Calculated properties

Crystal  Symmetry  Theory  Remark  Result
LaCr2AlO6  R3, No. 146  TASK  not the ground state; doubtful  CBM effective mass 1.37 mₑ
Mn2Ta5  I4/mmm, No. 139  r2SCAN  -  mean atomic volume 17 Å^3/atom
Ge2SnS3  P-3m1, No. 164  BEEF-vdW  without LO-TO splitting  highest Γ-point phonon frequency 236 cm⁻¹
Zn2CdS3  Cmc21, No. 36  r2SCAN  -  ΔHf -0.9 eV per atom